Simulation summary

Crystal; Symmetry; Case; Functional; Remark; Result
Nb3TiSi2Sn2; #156; -; r2SCAN; -; V/N 19.0 A^3/atom
KGaBr6; P1; on the lattice of RbGaBr6; PBEsol; doubtful; direction-averaged hole mass mh (harmonic mean) 2.636 m_e
Ir3Cd7; Im-3m; -1.5% biaxial strain in the (111) plane; OFR2; -; average DOS within approximately ±0.4 eV of the Fermi level 0.493 states/eV per atom
In2GaAlN4; #38; -; LDA; -; "strong-absorption edge at α = 10 × 10⁴ cm⁻¹ 2.524 eV; reflectivity R(λ = 589 nm) 21.39 %; index of refraction n for 589 nm light 2.664; Im(ñ) at 589 nm 0.359; index of refraction n for 193 nm light 2.342; Im(ñ) at 193 nm 1.528"
UNCl; #129; -; HISS; -; maximum site-projected spin moment 1.593 Bohr magnetons
InAl4As4Sb; #160; +1% biaxial strain in the (0001) plane; HSE06; -; "length of lattice vector a 4.183 angstrom; length of lattice vector c 50.58 angstrom; D_calc 4.187 g cm⁻³; mean nearest-neighbour distance 2.501 angstrom; smallest first-neighbour distance of arsenic 2.447 angstrom; distance from arsenic to the furthest atom in its first coordination sphere 2.643 angstrom"
NbGaF3; #221; -; SCAN; -; V/N 15.5 A^3/atom
Ti2VAu; #131; -; PET-OMat-S (machine-learned potential); -; bulk modulus 147 GPa